First-principles data

Formula & Space group & Method & Remark & e31 coefficient [C/m²] & e32 coefficient [C/m²] & e33 coefficient [C/m²] & e34 coefficient [C/m²] & e35 coefficient [C/m²] & e36 coefficient [C/m²] \\
\hline
Ba4O26Ti11 & P1, no. 1 & DFT (r2SCAN) & signs depend on the cell's orientation & -0.12 & -0.59 & -0.87 & -0.23 & 0.01 & 0.06 \\